DFT results

r²SCAN run on KVNiAs2 in I-4m2 finished: average Bader charge of K = 0.79 e, average Bader charge of V = 1.19 e, average Bader charge of Ni = -0.08 e, average Bader charge of As = -0.95 e